Calculated properties

Q: What does r2SCAN give for tetragonal zinc orthotitanate?
A: The strongest infrared line wavenumber is 272 cm^-1, the absolute infrared intensity of the most intense band is 1192 km/mol, the total infrared intensity is 7035 km/mol and the ω_LO,max is 720 cm^-1.

Q: What does r2SCAN give for Pb3GeO5 (space group P21, monoclinic)?
A: The strongest infrared line wavenumber is 663 cm^-1, the absolute infrared intensity of the most intense band is 873 km/mol, the total infrared intensity is 7201 km/mol and the ω_LO,max is 765 cm^-1.

Q: What does r2SCAN give for zinc-blende beryllium oxide?
A: The strongest infrared line wavenumber is 727 cm^-1, the absolute infrared intensity of the most intense band is 1674 km/mol, the total infrared intensity is 1674 km/mol and the ω_LO,max is 1107 cm^-1.
Experimentally, BeO (P63mc) has a zone-centre LO phonon of 32.7 THz.

Q: What does r2SCAN+rVV10 and r2SCAN give for CuK2Br3 (space group Pnma, orthorhombic)?
A: The strongest infrared line wavenumber is 120 cm^-1, the absolute infrared intensity of the most intense band is 101 km/mol, the total infrared intensity is 392 km/mol and the ω_LO,max is 180 cm^-1.

Q: What does r2SCAN+U and HSE06 give for Cr4Ga2O9 (space group P-3c1, trigonal)?
A: The strongest infrared line wavenumber is 526 cm^-1, the absolute infrared intensity of the most intense band is 5027 km/mol, the total infrared intensity is 11684 km/mol and the ω_LO,max is 738 cm^-1.

Task: estimate the r2SCAN+U and HSE06 result for denningite-type MnCuTe4O10.
Answer: strongest infrared line wavenumber 303 cm^-1, absolute infrared intensity of the most intense band 3626 km/mol, total infrared intensity 12949 km/mol and ω_LO,max 758 cm^-1

Q: What does r2SCAN give for Ba3In2(PO4)4 (space group P21/c)?
A: The strongest infrared line wavenumber is 1012 cm^-1, the absolute infrared intensity of the most intense band is 3283 km/mol, the total infrared intensity is 16764 km/mol and the ω_LO,max is 1131 cm^-1.

Task: estimate the r2SCAN result for NaPrO2 (space group I41/amd).
Answer: strongest infrared line wavenumber 343 cm^-1, absolute infrared intensity of the most intense band 1016 km/mol, total infrared intensity 2972 km/mol and ω_LO,max 568 cm^-1

Q: What does r2SCAN give for Cs3B12H12Br (space group R-3m, rhombohedral)?
A: The strongest infrared line wavenumber is 2539 cm^-1, the absolute infrared intensity of the most intense band is 2079 km/mol, the total infrared intensity is 5163 km/mol and the ω_LO,max is 2588 cm^-1.

Task: estimate the r2SCAN result for ZnBa2O3 (space group C2/c, monoclinic).
Answer: strongest infrared line wavenumber 539 cm^-1, absolute infrared intensity of the most intense band 565 km/mol, total infrared intensity 3509 km/mol and ω_LO,max 615 cm^-1

Task: estimate the r2SCAN+U and HSE06 result for orthorhombic perovskite samarium orthoferrite.
Answer: strongest infrared line wavenumber 307 cm^-1, absolute infrared intensity of the most intense band 828 km/mol, total infrared intensity 5138 km/mol and ω_LO,max 653 cm^-1

Task: estimate the r2SCAN+U+rVV10 and HSE06 result for CoNSe (space group C2/m, monoclinic).
Answer: strongest infrared line wavenumber 197 cm^-1, absolute infrared intensity of the most intense band 161 km/mol, total infrared intensity 326 km/mol and ω_LO,max 264 cm^-1

Q: What does r2SCAN give for sodium antimonate (space group Fd-3m, cubic)?
A: The strongest infrared line wavenumber is 694 cm^-1, the absolute infrared intensity of the most intense band is 1428 km/mol, the total infrared intensity is 3194 km/mol and the ω_LO,max is 798 cm^-1.

Q: What does r2SCAN give for rubidium phosphate (space group Pnma, orthorhombic)?
A: The strongest infrared line wavenumber is 998 cm^-1, the absolute infrared intensity of the most intense band is 798 km/mol, the total infrared intensity is 3292 km/mol and the ω_LO,max is 1053 cm^-1.

Task: estimate the r2SCAN+rVV10 and r2SCAN result for InZnAgSe3 (space group Cm, monoclinic).
Answer: strongest infrared line wavenumber 209 cm^-1, absolute infrared intensity of the most intense band 237 km/mol, total infrared intensity 939 km/mol and ω_LO,max 250 cm^-1

Task: estimate the r2SCAN+U and HSE06 result for CoNiAgF6 (space group C2/c, monoclinic).
Answer: strongest infrared line wavenumber 387 cm^-1, absolute infrared intensity of the most intense band 625 km/mol, total infrared intensity 2516 km/mol and ω_LO,max 555 cm^-1

Task: estimate the r2SCAN result for AgSrTeF (space group P4/nmm, tetragonal).
Answer: strongest infrared line wavenumber 261 cm^-1, absolute infrared intensity of the most intense band 360 km/mol, total infrared intensity 966 km/mol and ω_LO,max 340 cm^-1

Q: What does r2SCAN give for Y2Sr3Ge3O12 (space group Ia-3d, cubic)?
A: The strongest infrared line wavenumber is 641 cm^-1, the absolute infrared intensity of the most intense band is 2737 km/mol, the total infrared intensity is 13394 km/mol and the ω_LO,max is 769 cm^-1.

Task: estimate the r2SCAN+rVV10 and r2SCAN result for HgMgSe2 (space group Pna21, orthorhombic).
Answer: strongest infrared line wavenumber 291 cm^-1, absolute infrared intensity of the most intense band 150 km/mol, total infrared intensity 937 km/mol and ω_LO,max 316 cm^-1

Task: estimate the r2SCAN result for CdZnO2 (space group Pmn21).
Answer: strongest infrared line wavenumber 353 cm^-1, absolute infrared intensity of the most intense band 722 km/mol, total infrared intensity 2230 km/mol and ω_LO,max 539 cm^-1

Task: estimate the r2SCAN+U and HSE06 result for manganese selenate (space group Pnma, orthorhombic).
Answer: strongest infrared line wavenumber 785 cm^-1, absolute infrared intensity of the most intense band 617 km/mol, total infrared intensity 2961 km/mol and ω_LO,max 946 cm^-1

Task: estimate the r2SCAN+rVV10 and r2SCAN result for BaAg2SiSe2S2 (space group C2).
Answer: strongest infrared line wavenumber 474 cm^-1, absolute infrared intensity of the most intense band 530 km/mol, total infrared intensity 2138 km/mol and ω_LO,max 534 cm^-1

Q: What does r2SCAN give for WTbO4Br (space group P-1, triclinic)?
A: The strongest infrared line wavenumber is 750 cm^-1, the absolute infrared intensity of the most intense band is 1231 km/mol, the total infrared intensity is 5077 km/mol and the ω_LO,max is 997 cm^-1.

Q: What does r2SCAN+U and HSE06 give for cobalt pyrophosphate (space group P21/c, monoclinic)?
A: The strongest infrared line wavenumber is 1070 cm^-1, the absolute infrared intensity of the most intense band is 2076 km/mol, the total infrared intensity is 8809 km/mol and the ω_LO,max is 1232 cm^-1.